DFT results

MoF4 + SiH3F abstraction channel of the gas-phase MoF5 + SiH3 reaction / ωB97X-D3(BJ) / entropy of reaction at 298 K and 1 bar: 2.2 J/(mol K) / vibrational zero-point term in ΔrH: 7.0 kJ mol⁻¹
insertion reaction Ta(CH3)3Cl2 + SiH2 → Ta(SiH2CH3)(CH3)2Cl2 in the gas phase / ωB97X-D3(BJ) / entropy of reaction at 298 K and 1 bar: -148.6 J/(mol K) / vibrational zero-point term in ΔrH: 17.9 kJ mol⁻¹
gas-phase reaction WF6 + SiH(OSiH3)3 → W(Si(OSiH3)3)F5 + HF, second reactant: a molecular model of a hydride; surface modeled: silica / ωB97X-D3(BJ) / entropy of reaction at 298 K and 1 bar: -13.8 J/(mol K) / vibrational zero-point term in ΔrH: -1.8 kJ mol⁻¹
the gas-phase reaction HfCpCl3 + Si(O)(OSiH3)2 → Hf(OSiCl(OSiH3)2)CpCl2, second reactant: a molecular model of a silanone, which is an Si=O; surface modeled: silica / ωB97X-D3(BJ) / entropy of reaction at 298 K and 1 bar: -197.1 J/(mol K) / vibrational zero-point term in ΔrH: 5.7 kJ mol⁻¹
exchange reaction SiF4(g) + AlCl3(g) → SiClF3(g) + AlCl2F(g) / ωB97X-D3(BJ) / entropy of reaction at 298 K and 1 bar: 21.2 J/(mol K) / vibrational zero-point term in ΔrH: -1.0 kJ mol⁻¹
the gas-phase protolysis SiCl(CH3)3 + CH3OH → SiCl(CH3)2(OCH3) + CH4 / ωB97X-D3(BJ) / entropy of reaction at 298 K and 1 bar: -10.8 J/(mol K) / vibrational zero-point term in ΔrH: -1.6 kJ mol⁻¹
exchange reaction MoF5(g) + Si2H6(g) → MoHF4(g) + SiH3SiH2F(g) / ωB97X-D3(BJ) / entropy of reaction at 298 K and 1 bar: 13.3 J/(mol K) / vibrational zero-point term in ΔrH: 2.5 kJ mol⁻¹
gas-phase oxidative addition Rh(C2H4)2(acac) + SiH4 → RhH(C2H4)2(SiH3)(acac), acac: acetylacetonate / ωB97X-D3(BJ) / entropy of reaction at 298 K and 1 bar: -138.8 J/(mol K) / vibrational zero-point term in ΔrH: 10.8 kJ mol⁻¹
bimolecular gas-phase addition step BCl3 + WOCl4 → W(BCl2O)Cl5 / ωB97X-D3(BJ) / entropy of reaction at 298 K and 1 bar: -154.8 J/(mol K) / vibrational zero-point term in ΔrH: 3.9 kJ mol⁻¹
gas-phase protolysis Rh(C2H4)2Cp + CH3OH → Rh(C2H4)2(CH3O) + CpH / ωB97X-D3(BJ) / entropy of reaction at 298 K and 1 bar: 13.5 J/(mol K) / vibrational zero-point term in ΔrH: -8.0 kJ mol⁻¹
exchange reaction GeCl4(g) + Al(C2H5)3(g) → GeCl3CH2CH3(g) + Al(C2H5)2Cl(g) / ωB97X-D3(BJ) / entropy of reaction at 298 K and 1 bar: 16.5 J/(mol K) / vibrational zero-point term in ΔrH: 5.5 kJ mol⁻¹
gas-phase abstraction MoO2(acac)2 + H → MoO2(CH3C(O)CHC(CH2)O)(acac) + H2, acac: acetylacetonate / ωB97X-D3(BJ) / entropy of reaction at 298 K and 1 bar: 22.1 J/(mol K) / vibrational zero-point term in ΔrH: -8.8 kJ mol⁻¹
gas-phase reaction Hf(CH3O)3Cp + Si(OH)2(OSiH3)2 → Hf(OSi(OH)(OSiH3)2)(CH3O)2Cp + CH3OH, second reactant: a molecular model of a geminal silanol; surface modeled: silica / ωB97X-D3(BJ) / entropy of reaction at 298 K and 1 bar: -54.9 J/(mol K) / vibrational zero-point term in ΔrH: 3.4 kJ mol⁻¹
gas-phase oxidative addition Rh(C2H4)(acac) + SiH4 → RhH(C2H4)(SiH3)(acac), acac: acetylacetonate / ωB97X-D3(BJ) (remark: the bond is only partly broken in the product) / entropy of reaction at 298 K and 1 bar: -148.9 J/(mol K) / vibrational zero-point term in ΔrH: 11.8 kJ mol⁻¹
the gas-phase silylation SiCl(CH3)3 + Si2H6 → CH3SiCl(CH3)SiH3 + SiH3CH3 / ωB97X-D3(BJ) / entropy of reaction at 298 K and 1 bar: 14.2 J/(mol K) / vibrational zero-point term in ΔrH: 0.9 kJ mol⁻¹
the gas-phase abstraction Al(CH3CH(CH3)O)(CH3)2 + CH3 → Al(CH3CH(CH3)O)(CH2)(CH3) + CH4 / ωB97X-D3(BJ) / entropy of reaction at 298 K and 1 bar: -12.3 J/(mol K) / vibrational zero-point term in ΔrH: 6.7 kJ mol⁻¹
gas-phase proton-transfer reaction NbF5 + HCl → NbClF4 + HF / ωB97X-D3(BJ) / entropy of reaction at 298 K and 1 bar: 5.9 J/(mol K) / vibrational zero-point term in ΔrH: 4.3 kJ mol⁻¹
gas-phase reaction MoO2Br2 + Si(NH2)(OSiH3)3 → MoO2(NHSi(OSiH3)3)Br + HBr, second reactant: a molecular model of an amino group on oxide; surface modeled: silicon oxynitride / ωB97X-D3(BJ) / entropy of reaction at 298 K and 1 bar: -54.7 J/(mol K) / vibrational zero-point term in ΔrH: -10.0 kJ mol⁻¹
the gas-phase oxidative addition MoBr4 + SiH4 → MoH(SiH3)Br4 / ωB97X-D3(BJ) (remark: a species has a lower, rearranged form) / entropy of reaction at 298 K and 1 bar: -137.0 J/(mol K) / vibrational zero-point term in ΔrH: 9.5 kJ mol⁻¹
bimolecular oxidative-addition reaction between MoCl4(g) and H2(g) producing MoH2Cl4(g) / ωB97X-D3(BJ) / entropy of reaction at 298 K and 1 bar: -124.2 J/(mol K) / vibrational zero-point term in ΔrH: 18.1 kJ mol⁻¹
the gas-phase ligand exchange AlF3 + Al(CH3)3 → Al(CH3)F2 + Al(CH3)2F / ωB97X-D3(BJ) / entropy of reaction at 298 K and 1 bar: 19.6 J/(mol K) / vibrational zero-point term in ΔrH: 1.5 kJ mol⁻¹
the gas-phase oxidative addition Ir(EtCp) + H2 → IrH2(EtCp) / ωB97X-D3(BJ) / entropy of reaction at 298 K and 1 bar: -135.7 J/(mol K) / vibrational zero-point term in ΔrH: 18.7 kJ mol⁻¹
gas-phase reaction CH3CH2SH + Si(O)(OSiH3)3 → CH3CHSH + Si(OH)(OSiH3)3, second reactant: a molecular model of a non-bridging oxygen, which is an Si-O radical; surface modeled: silica / ωB97X-D3(BJ) / entropy of reaction at 298 K and 1 bar: 2.7 J/(mol K) / vibrational zero-point term in ΔrH: -6.6 kJ mol⁻¹
exchange reaction NbF5(g) + BH3(g) → NbHF4(g) + BH2F(g) / ωB97X-D3(BJ) / entropy of reaction at 298 K and 1 bar: 23.8 J/(mol K) / vibrational zero-point term in ΔrH: 4.2 kJ mol⁻¹
exchange reaction Ir(CH2CHCH2)(CO)3(g) + AlH3(g) → IrH(CO)3(g) + AlH2(CH2CHCH2)(g) / ωB97X-D3(BJ) / entropy of reaction at 298 K and 1 bar: 44.4 J/(mol K) / vibrational zero-point term in ΔrH: 2.0 kJ mol⁻¹
the gas-phase ligand exchange SiHCl3 + Al(C2H5)3 → SiHCl2CH2CH3 + Al(C2H5)2Cl / ωB97X-D3(BJ) / entropy of reaction at 298 K and 1 bar: 5.0 J/(mol K) / vibrational zero-point term in ΔrH: 4.6 kJ mol⁻¹
SiH2I + CH3I abstraction channel of the gas-phase SiH2I2 + CH3 reaction / ωB97X-D3(BJ) / entropy of reaction at 298 K and 1 bar: 15.0 J/(mol K) / vibrational zero-point term in ΔrH: 10.9 kJ mol⁻¹
the gas-phase ligand exchange NbBr5 + AlH3 → NbHBr4 + AlH2Br / ωB97X-D3(BJ) / entropy of reaction at 298 K and 1 bar: 27.2 J/(mol K) / vibrational zero-point term in ΔrH: 7.2 kJ mol⁻¹
gas-phase reaction CH3CH2SH + Si(NH2)4 → NH3 + Si(NH2)3(SCH2CH3), second reactant: a molecular model of an amino group; surface modeled: silicon nitride / ωB97X-D3(BJ) / entropy of reaction at 298 K and 1 bar: -10.1 J/(mol K) / vibrational zero-point term in ΔrH: 2.5 kJ mol⁻¹
gas-phase oxidative addition RhCp + HCl → RhHCpCl / ωB97X-D3(BJ) / entropy of reaction at 298 K and 1 bar: -135.7 J/(mol K) / vibrational zero-point term in ΔrH: 10.3 kJ mol⁻¹
gas-phase reaction CoCp(CO) + B(OH)(OSiH3)2 → CoH(OB(OSiH3)2)Cp(CO), second reactant: a molecular model of boron's hydroxyl; surface modeled: silica / ωB97X-D3(BJ) / entropy of reaction at 298 K and 1 bar: -203.4 J/(mol K) / vibrational zero-point term in ΔrH: 1.1 kJ mol⁻¹
Zn(CH3CH)(C2H5) + CH4 abstraction channel of the gas-phase Zn(C2H5)2 + CH3 reaction / ωB97X-D3(BJ) / entropy of reaction at 298 K and 1 bar: 7.8 J/(mol K) / vibrational zero-point term in ΔrH: 4.9 kJ mol⁻¹